An oxygen divacancy (Va_O–Va_O) in hexagonal lanthanum oxide (charge -2, spin 1, on the O site with 6 La at a mean 2.73 Å and the O site with 4 La at a mean 2.39 Å, about Cs symmetry, nucleus: La with 5 O at 2.35 to 2.88 Å, 3.81 Å from the atom with the most spin, mean of 2 alike) was studied in PBEsol on HSE06 geometries (remark: hardly checked against measurements for such a metal; the orbital term is left out, and may be large; the isotropic part lacks core polarization), where its isotropic ¹³⁹La hyperfine coupling a equals 3.50 MHz and its axial ¹³⁹La hyperfine coupling b (A∥ = a + 2b) equals 7.30 MHz.